Simulation summary

Formula & Space group & Functional & Remark & net spin moment [μB/atom] \\
\hline
W₂VO₈ & #12 & r2SCAN+rVV10 & the magnetic order is undecided & 0.09 \\
AuCs₂Br₅ & #107 & r2SCAN+rVV10 & - & 0.00 \\
ZnTi₃O & #221 & DFT-r2SCAN & - & 0.00 \\
Ta₃NaN₅ & #63 & DFT-r2SCAN & - & 0.00 \\